Relaxed structures from a DFT study of atomic N adsorbed on Si-terminated CoSi2(111) precovered with 16.1 Si per nm²

They can include metastable forms and reference structures, such as a clean host or a free molecule. Learned potentials proposed many of the starting structures, and made any amorphous part.

A slab (Co36NSi90), relaxed in rev-vdW-DF2 with the first 54 atoms held:
127
Lattice="11.3475 0 0 -5.6737 9.8272 0 0 0 27.5" pbc="T T F"
Si 0 2.184 6
Si 3.783 2.184 6
Si 7.565 2.184 6
Si -1.891 5.46 6
Si 1.891 5.46 6
Si 5.674 5.46 6
Si -3.782 8.735 6
Si 0 8.735 6
Si 3.783 8.735 6
Co 1.891 1.092 6.772
Co 5.674 1.092 6.772
Co 9.456 1.092 6.772
Co 0 4.368 6.772
Co 3.783 4.368 6.772
Co 7.565 4.368 6.772
Co -1.891 7.643 6.772
Co 1.891 7.643 6.772
Co 5.674 7.643 6.772
Si 0 0 7.544
Si 3.783 0 7.544
Si 7.565 0 7.544
Si -1.891 3.276 7.544
Si 1.891 3.276 7.544
Si 5.674 3.276 7.544
Si -3.783 6.552 7.544
Si 0 6.552 7.544
Si 3.783 6.552 7.544
Si 1.891 1.092 9.088
Si 5.674 1.092 9.088
Si 9.456 1.092 9.088
Si 0 4.368 9.088
Si 3.783 4.368 9.088
Si 7.565 4.368 9.088
Si -1.891 7.643 9.088
Si 1.891 7.643 9.088
Si 5.674 7.643 9.088
Co 0 0 9.861
Co 3.783 0 9.861
Co 7.565 0 9.861
Co -1.891 3.276 9.861
Co 1.891 3.276 9.861
Co 5.674 3.276 9.861
Co -3.783 6.552 9.861
Co 0 6.552 9.861
Co 3.783 6.552 9.861
Si 0 2.184 10.633
Si 3.783 2.184 10.633
Si 7.565 2.184 10.633
Si -1.891 5.46 10.633
Si 1.891 5.46 10.633
Si 5.674 5.46 10.633
Si -3.782 8.735 10.633
Si 0 8.735 10.633
Si 3.783 8.735 10.633
Si -1.861 3.26 12.181
Si 1.918 3.26 12.182
Si 5.707 3.258 12.182
Si -3.751 6.537 12.186
Si 0.024 6.535 12.185
Si 3.811 6.541 12.183
Si -5.645 9.813 12.182
Si -1.863 9.808 12.184
Si 1.916 9.809 12.185
Co 3.81 2.168 12.939
Co 1.916 5.449 12.94
Co 5.699 5.446 12.942
Co 0.025 2.171 12.955
Co 7.594 2.165 12.951
Co -1.867 5.447 12.953
Co -3.756 8.721 12.951
Co 0.019 8.716 12.951
Co 3.805 8.727 12.95
Si 1.91 1.081 13.706
Si 5.695 1.078 13.709
Si 9.48 1.083 13.724
Si 0.019 4.357 13.706
Si 3.798 4.354 13.7
Si 7.583 4.353 13.7
Si -1.874 7.631 13.729
Si 1.911 7.635 13.711
Si 5.69 7.635 13.699
Si 3.798 2.169 15.232
Si 1.903 5.448 15.233
Si 5.679 5.442 15.234
Si -3.772 8.73 15.25
Si 0.016 8.722 15.246
Si 3.793 8.731 15.25
Si 0.02 2.172 15.259
Si 7.589 2.161 15.251
Si -1.875 5.439 15.252
Co 7.566 4.345 16.044
Co 3.788 4.353 16.042
Co 5.674 7.63 16.043
Co 1.92 1.079 16.051
Co 5.69 1.077 16.052
Co 9.483 1.081 16.085
Co 0.018 4.369 16.051
Co -1.895 7.623 16.091
Co 1.903 7.634 16.057
Si 5.663 3.258 16.75
Si 7.569 6.535 16.698
Si 3.81 0.005 16.78
Si -1.882 3.278 16.757
Si 1.896 3.262 16.764
Si 0.027 6.547 16.782
Si 3.779 6.526 16.753
Si -5.645 9.809 16.762
Si 1.911 9.822 16.786
Si 7.347 4.406 18.326
Si 5.618 7.423 18.323
Si -1.65 7.775 18.349
Si 1.929 1.051 18.37
Si 5.741 1.14 18.371
Si 9.479 1.084 18.428
Si 3.73 4.322 18.365
Si -0.004 4.397 18.371
Si 1.969 7.652 18.379
N 7.089 6.262 18.532
Si 9.378 3.395 19.332
Si 3.879 0.072 19.438
Si 1.841 3.233 19.413
Si 0.108 6.577 19.436
Si -5.577 9.672 19.363
Si 1.911 9.825 19.438
Si 5.605 3.271 19.466
Si 3.757 6.477 19.456
Si -3.199 6.94 19.915

A slab (Co36NSi90), relaxed in rev-vdW-DF2 with the first 54 atoms held:
127
Lattice="11.3475 0 0 -5.6737 9.8272 0 0 0 27.5" pbc="T T F"
Si 0 2.184 6
Si 3.783 2.184 6
Si 7.565 2.184 6
Si -1.891 5.46 6
Si 1.891 5.46 6
Si 5.674 5.46 6
Si -3.782 8.735 6
Si 0 8.735 6
Si 3.783 8.735 6
Co 1.891 1.092 6.772
Co 5.674 1.092 6.772
Co 9.456 1.092 6.772
Co 0 4.368 6.772
Co 3.783 4.368 6.772
Co 7.565 4.368 6.772
Co -1.891 7.643 6.772
Co 1.891 7.643 6.772
Co 5.674 7.643 6.772
Si 0 0 7.544
Si 3.783 0 7.544
Si 7.565 0 7.544
Si -1.891 3.276 7.544
Si 1.891 3.276 7.544
Si 5.674 3.276 7.544
Si -3.783 6.552 7.544
Si 0 6.552 7.544
Si 3.783 6.552 7.544
Si 1.891 1.092 9.088
Si 5.674 1.092 9.088
Si 9.456 1.092 9.088
Si 0 4.368 9.088
Si 3.783 4.368 9.088
Si 7.565 4.368 9.088
Si -1.891 7.643 9.088
Si 1.891 7.643 9.088
Si 5.674 7.643 9.088
Co 0 0 9.861
Co 3.783 0 9.861
Co 7.565 0 9.861
Co -1.891 3.276 9.861
Co 1.891 3.276 9.861
Co 5.674 3.276 9.861
Co -3.783 6.552 9.861
Co 0 6.552 9.861
Co 3.783 6.552 9.861
Si 0 2.184 10.633
Si 3.783 2.184 10.633
Si 7.565 2.184 10.633
Si -1.891 5.46 10.633
Si 1.891 5.46 10.633
Si 5.674 5.46 10.633
Si -3.782 8.735 10.633
Si 0 8.735 10.633
Si 3.783 8.735 10.633
Si -1.865 3.261 12.182
Si 1.913 3.261 12.18
Si 5.706 3.264 12.184
Si -3.754 6.535 12.18
Si 0.019 6.53 12.181
Si 3.823 6.539 12.187
Si -5.647 9.812 12.183
Si -1.864 9.808 12.18
Si 1.929 9.821 12.187
Co 0.018 2.17 12.947
Co 3.804 2.171 12.933
Co 1.914 5.452 12.936
Co -3.762 8.72 12.945
Co 0.03 8.719 12.934
Co 7.593 2.187 12.965
Co -1.877 5.44 12.952
Co 5.713 5.443 12.965
Co 3.814 8.727 12.964
Si 1.902 1.079 13.7
Si 5.695 1.082 13.69
Si 9.474 1.087 13.732
Si 0.016 4.36 13.702
Si 3.802 4.363 13.691
Si -1.872 7.63 13.699
Si 1.918 7.639 13.708
Si 5.695 7.634 13.731
Si 7.588 4.362 13.759
Si 0.016 2.173 15.246
Si 3.787 2.166 15.221
Si -1.877 5.45 15.25
Si 1.908 5.46 15.231
Si -3.767 8.723 15.246
Si 0.03 8.715 15.229
Si 7.592 2.185 15.263
Si 5.705 5.45 15.264
Si 3.826 8.737 15.276
Co 1.908 1.083 16.044
Co 5.687 1.064 16.012
Co 0.018 4.366 16.033
Co 3.782 4.364 16.016
Co -1.867 7.639 16.029
Co 1.921 7.639 16.047
Co 9.475 1.107 16.086
Co 5.715 7.619 16.082
Co 7.583 4.362 16.173
Si 5.614 3.223 16.712
Si -1.853 3.272 16.834
Si 1.903 3.265 16.756
Si 3.807 6.545 16.774
Si -3.747 6.561 16.835
Si 0.032 6.556 16.765
Si -5.664 9.812 16.788
Si -1.879 9.821 16.755
Si 1.91 9.824 16.771
Si 5.641 1.028 18.327
Si 7.362 4.185 18.344
Si 3.748 4.334 18.332
Si 0.06 4.408 18.342
Si -1.805 7.644 18.335
Si 1.903 1.075 18.365
Si 9.408 1.192 18.437
Si 5.77 7.526 18.44
Si 1.97 7.661 18.367
Si 7.543 0.015 19.414
Si 5.532 3.151 19.399
Si 1.885 3.255 19.408
Si 3.817 6.491 19.41
Si 0.087 6.582 19.407
Si -1.898 9.791 19.415
Si 5.672 9.806 19.352
Si -1.737 3.534 19.709
N 8.341 4.803 19.654
Si -3.451 6.537 19.703

A slab (Co36NSi90), relaxed in rev-vdW-DF2 with the first 54 atoms held:
127
Lattice="11.3475 0 0 -5.6737 9.8272 0 0 0 27.5" pbc="T T F"
Si 0 2.184 6
Si 3.783 2.184 6
Si 7.565 2.184 6
Si -1.891 5.46 6
Si 1.891 5.46 6
Si 5.674 5.46 6
Si -3.782 8.735 6
Si 0 8.735 6
Si 3.783 8.735 6
Co 1.891 1.092 6.772
Co 5.674 1.092 6.772
Co 9.456 1.092 6.772
Co 0 4.368 6.772
Co 3.783 4.368 6.772
Co 7.565 4.368 6.772
Co -1.891 7.643 6.772
Co 1.891 7.643 6.772
Co 5.674 7.643 6.772
Si 0 0 7.544
Si 3.783 0 7.544
Si 7.565 0 7.544
Si -1.891 3.276 7.544
Si 1.891 3.276 7.544
Si 5.674 3.276 7.544
Si -3.783 6.552 7.544
Si 0 6.552 7.544
Si 3.783 6.552 7.544
Si 1.891 1.092 9.088
Si 5.674 1.092 9.088
Si 9.456 1.092 9.088
Si 0 4.368 9.088
Si 3.783 4.368 9.088
Si 7.565 4.368 9.088
Si -1.891 7.643 9.088
Si 1.891 7.643 9.088
Si 5.674 7.643 9.088
Co 0 0 9.861
Co 3.783 0 9.861
Co 7.565 0 9.861
Co -1.891 3.276 9.861
Co 1.891 3.276 9.861
Co 5.674 3.276 9.861
Co -3.783 6.552 9.861
Co 0 6.552 9.861
Co 3.783 6.552 9.861
Si 0 2.184 10.633
Si 3.783 2.184 10.633
Si 7.565 2.184 10.633
Si -1.891 5.46 10.633
Si 1.891 5.46 10.633
Si 5.674 5.46 10.633
Si -3.782 8.735 10.633
Si 0 8.735 10.633
Si 3.783 8.735 10.633
Si -1.856 3.264 12.18
Si 1.922 3.262 12.184
Si 5.701 3.264 12.178
Si -3.749 6.544 12.188
Si 0.033 6.532 12.183
Si 3.814 6.533 12.184
Si -5.642 9.808 12.187
Si -1.861 9.809 12.186
Si 1.923 9.793 12.182
Co 0.027 2.173 12.947
Co 3.809 2.174 12.946
Co 7.592 2.158 12.921
Co 1.919 5.444 12.95
Co -1.863 5.455 12.956
Co 5.702 5.455 12.953
Co -3.756 8.728 12.956
Co 0.019 8.712 12.952
Co 3.816 8.712 12.955
Si 1.912 1.088 13.716
Si 5.691 1.075 13.693
Si 9.481 1.075 13.694
Si 7.586 4.348 13.661
Si 0.018 4.362 13.715
Si 3.807 4.364 13.714
Si -1.878 7.633 13.744
Si 1.912 7.63 13.715
Si 5.701 7.634 13.742
Si 7.592 2.094 15.205
Si 0.031 2.179 15.245
Si 3.801 2.18 15.243
Si 1.917 5.449 15.254
Si 5.724 5.449 15.267
Si -1.89 5.453 15.271
Si -3.757 8.743 15.261
Si 0.011 8.702 15.255
Si 3.823 8.7 15.257
Co 7.589 4.236 15.949
Co 5.689 1.062 16.023
Co 9.488 1.058 16.027
Co 1.914 1.096 16.062
Co 0.015 4.366 16.055
Co 3.815 4.368 16.053
Co -1.899 7.636 16.111
Co 1.914 7.624 16.056
Co 5.731 7.629 16.105
Si 0.022 0.016 16.798
Si 3.802 0.021 16.794
Si -1.858 3.243 16.751
Si 5.684 3.245 16.75
Si 1.913 3.295 16.783
Si 7.583 6.458 16.803
Si 0.011 6.554 16.798
Si 3.813 6.556 16.795
Si 1.912 9.811 16.76
Si 5.695 1.112 18.325
Si 9.479 1.121 18.339
Si 7.598 4.052 18.312
Si 1.912 1.188 18.386
Si -0.008 4.429 18.378
Si 3.839 4.433 18.375
N 7.589 5.741 18.445
Si 1.916 7.661 18.388
Si -1.828 7.861 18.422
Si 5.675 7.866 18.421
Si 7.587 0.042 19.388
Si -1.831 3.228 19.432
Si 5.659 3.225 19.427
Si 1.917 3.388 19.403
Si -0.005 6.629 19.416
Si 3.843 6.638 19.407
Si -0.008 0.178 19.453
Si 3.826 0.177 19.469
Si -3.765 7.02 19.657
